DFT results

Compound	Case	Theory	Remark	Result
aqueous reaction of water with the SiGe model cluster GeH₂(SiH₃)-SiH₃ that breaks the Ge–Si bond	alternative direct route with no adduct rather than the lowest route found, in neat water with 2 additional explicit waters	r2SCAN-D4/SMD//B3LYP-D4	this method missed its lab check; ωB97M-V's barriers for Ge and SiGe are far above those from measured etch rates	Gibbs free energy barrier at 25 °C (largest rise from the reactants or any preceding minimum) 208.6 kJ mol⁻¹
the aqueous cleavage of the Si-O bond of Si(OH)2-O in the ring Si(OH)2O(SiH2O)3 (a cluster model of SiO2) by HF with H3PO4	3 further explicit waters, etchant at 1 mol/L, its parts already together, associative path	PBE0-D3(BJ)/SMD//B3LYP-D4	this method missed its lab check	Gibbs free energy barrier at 25 °C (largest rise from the reactants or any preceding minimum) 59.9 kJ mol⁻¹; common logarithm of the transition-state theory (TST) rate per bond per second with 1 molar pre-associated etchant at 25 °C 2.3
Si-H oxidation at an edge Si(OH)-H site of an H-terminated Si₁₀ cluster model of Si(100), by aqueous H₂O₂/NH₃	3 extra explicit H2O, preassociated etchant at 1 mol/L, multistep oxidation	LC-ωPBE-D3(BJ)/SMD//B3LYP-D4	this method missed its lab check	Gibbs free energy barrier at 25 °C (largest rise from the reactants or any preceding minimum) 106.0 kJ mol⁻¹; common logarithm of the transition-state theory (TST) rate per bond per second with 1 molar pre-associated etchant at 25 °C -5.8
the aqueous oxidation of the Ge-Si bond of GeH(SiH3)(OH)-SiH3 (a cluster model of SiGe) by H2O2 with HCl	3 further explicit waters, etchant at 1 mol/L, its parts already together, an alternative to the lowest path found, multistep oxidation	PBE0-D3(BJ)/SMD//B3LYP-D4	this method missed its lab check; ωB97M-V's barriers for Ge and SiGe are far above those from measured etch rates	Gibbs free energy barrier at 25 °C (largest rise from the reactants or any preceding minimum) 84.6 kJ mol⁻¹
Ge–Ge bond rupture on HF₂⁻ attack in aqueous medium (germanium represented by the cluster GeH₂(GeH₃)–GeH₃)	6 extra explicit H2O, [etchant] = 1 M, direct route, no adduct	LC-ωPBE-D3(BJ)/SMD//B3LYP-D4	this method missed its lab check; rough, as its top isn't a saddle; ωB97M-V's barriers for Ge and SiGe are far above those from measured etch rates	Gibbs free energy barrier at 25 °C (largest rise from the reactants or any preceding minimum) 166.5 kJ mol⁻¹; log10 of the Eyring rate constant per bond (s⁻¹) at 25 °C and 1 M etchant -16.4
aqueous-phase Si–F hydrolysis of Si(OH)₃-F by H2O	neat H₂O, associative path, 4 added explicit H₂O	r2SCAN-D4/SMD//B3LYP-D4	this method missed its lab check	Gibbs free energy barrier at 25 °C (largest rise from the reactants or any preceding minimum) 60.8 kJ mol⁻¹; log10 of the per-bond transition state theory rate in s⁻¹ at 25 °C in pure H2O 2.1
the aqueous cleavage of the Hf-O bond of HfF3-OSi(OH)3 (a cluster model of a silicate of Hf) by HF2⁻	3 further explicit waters, etchant at 1 mol/L, an alternative to the lowest path found, a path on which the metal first binds the new group	ωB97M-V/C-PCM//B3LYP-D4	this method missed its lab check; the metal has fewer neighbors than in many solids, so may react far more easily than its film; the metal may hold too few waters; ωB97M-V's barriers on metals are below measured ones; forms with a further bridge, which can be much lower, were left out	Gibbs free energy barrier at 25 °C (largest rise from the reactants or any preceding minimum) 39.7 kJ mol⁻¹
aqueous reaction of the HF₂⁻ ion with Zr(OSiH₃)₂(OH)–OSiH₃ (a molecular model of zirconium silicate) to cleave the Zr–O linkage	extra explicit H2O: 3, etchant: 1 mol/L, path: alternative to lowest found, mechanism: metal binds incoming group first	r2SCAN-D4/SMD//B3LYP-D4	this method missed its lab check; the metal has fewer neighbors than in many solids, so may react far more easily than its film; the metal may hold too few waters; ωB97M-V's barriers on metals are below measured ones; forms with a further bridge, which can be much lower, were left out	Gibbs free energy barrier at 25 °C (largest rise from the reactants or any preceding minimum) 73.9 kJ mol⁻¹
aqueous-phase Si–H bond scission by H2O with NH₃ assistance in the Si model cluster Si(SiH₃)(OH)₂-H	3 added explicit waters, c(etchant) = 1 mol/L, along the associative path	ωB97M-V/C-PCM//B3LYP-D4	this method missed its lab check	Gibbs free energy barrier at 25 °C (largest rise from the reactants or any preceding minimum) 71.2 kJ mol⁻¹; log10 of the Eyring rate constant per bond (s⁻¹) at 25 °C and 1 M etchant 0.3
aqueous reaction of water with the AlN model cluster Al(OH)F(H₂O)-NHAl(OH)₂(H₂O) that breaks the Al–N bond	neat H₂O, hydrolytic route, 3 added explicit H₂O	ωB97M-V/C-PCM//B3LYP-D4	this method missed its lab check; the metal has fewer neighbors than in many solids, so may react far more easily than its film; the metal may hold too few waters; ωB97M-V's barriers on metals are below measured ones; forms with a further bridge, which can be much lower, were left out	Gibbs free energy barrier at 25 °C (largest rise from the reactants or any preceding minimum) 50.0 kJ mol⁻¹; log10 of the per-bond transition state theory rate in s⁻¹ at 25 °C in pure H2O 4.0
aqueous reaction in which H₂SO₅ oxidizes the silicon–silicon bond of Si(OH)F-Si on an edge of the hydrogen-capped ten-silicon cage representing the silicon (100) face	3 extra explicit H2O, preassociated etchant at 1 mol/L, multistep oxidation	PBE0-D3(BJ)/SMD//B3LYP-D4	this method missed its lab check; a lower path may exist	Gibbs free energy barrier at 25 °C (largest rise from the reactants or any preceding minimum) 65.6 kJ mol⁻¹; common logarithm of the transition-state theory (TST) rate per bond per second with 1 molar pre-associated etchant at 25 °C 1.3
aqueous Ti-O scission with HF as the etching species (Ti(OH)₃-OTi(OH)₃ cluster for TiO₂)	explicit solvation by 3 further H2O, 1 mol dm⁻³ etchant, mechanism in which the metal first coordinates the new ligand	PBE0-D3(BJ)/SMD//B3LYP-D4	this method missed its lab check; the metal has fewer neighbors than in many solids, so may react far more easily than its film; the metal may hold too few waters; ωB97M-V's barriers on metals are below measured ones; forms with a further bridge, which can be much lower, were left out	Gibbs free energy barrier at 25 °C (largest rise from the reactants or any preceding minimum) 53.2 kJ mol⁻¹; log10 of the Eyring rate constant per bond (s⁻¹) at 25 °C and 1 M etchant 3.5
oxidation of the Ge–H bond in the SiGe cluster model Ge(SiH₃)₂(OH)–H by H₂O₂ in aqueous solution	concerted oxidation pathway, an alternative to the lowest one located, 3 additional explicit waters, etchant concentration 1 mol/L	LC-ωPBE-D3(BJ)/SMD//B3LYP-D4	this method missed its lab check; ωB97M-V's barriers for Ge and SiGe are far above those from measured etch rates	Gibbs free energy barrier at 25 °C (largest rise from the reactants or any preceding minimum) 178.2 kJ mol⁻¹
aqueous cleavage of the Zn-O bond of Zn(OH)(H2O)2-OSn(OH)3 (a cluster model of an oxide of In, Ga, Zn or Sn, such as IGZO or ITO) by HF with H3O⁺	3 additional explicit water molecules, 1 M preassociated etchant, incoming ligand binds to the metal first	r2SCAN-D4/SMD//B3LYP-D4	this method missed its lab check; the metal has fewer neighbors than in many solids, so may react far more easily than its film; the metal may hold too few waters; ωB97M-V's barriers on metals are below measured ones; forms with a further bridge, which can be much lower, were left out	Gibbs free energy barrier at 25 °C (largest rise from the reactants or any preceding minimum) 38.2 kJ mol⁻¹; common logarithm of the transition-state theory (TST) rate per bond per second with 1 molar pre-associated etchant at 25 °C 6.1
Si(OSiH₃)(SiH₃)₂-SiH₃ + HF₂⁻ reaction in water (Si-Si cleavage, cluster model of Si under native SiO_x)	1 M etchant, 3 more waters treated explicitly, associative channel, distinct from the lowest-lying path found	ωB97M-V/SMD//B3LYP-D4	this method missed its lab check	Gibbs free energy barrier at 25 °C (largest rise from the reactants or any preceding minimum) 75.4 kJ mol⁻¹
oxidation of the Si–Si bond in the silicon cluster model SiF₃-SiH(SiH₃)₂ by HO₂⁻ in aqueous solution	3 further explicit waters, etchant at 1 mol/L, a second alternative to the lowest path found, multistep oxidation	ωB97M-V/SMD//B3LYP-D4	this method missed its lab check; rough, as a constrained structure stands in for a saddle	Gibbs free energy barrier at 25 °C (largest rise from the reactants or any preceding minimum) 63.9 kJ mol⁻¹